DFT results

Q: What does mBEEF give for monoclinic BaSrRu2Te2O12 (C2, no. 5) (remark: doubtful: it includes the strain energy of another functional's geometry)?
A: The ΔH_mix relative to SrRuTeO6 (P312) and BaRuTeO6 (P312) is 6.127 meV atom⁻¹.